Computed values

According to BEEF-vdW, Hf₃Sn in Cmcm has a formation energy from the elements of -0.2 eV atom⁻¹.

At the HSE06 hybrid DFT level, Ag₄Al₃Ca₂Mg in P4̄m2 (remark: doubtful: it includes the strain energy of another functional's geometry) shows a formation energy from the elements of -0.2 eV atom⁻¹.

According to DFT (PBEsol), CuEuFS in P4/nmm has a formation energy from the elements of -2.1 eV atom⁻¹.

According to TM, Ta4VMn5 in P4/mmm (remark: doubtful: it includes the strain energy of another functional's geometry) has a formation energy from the elements of -0.3 eV atom⁻¹.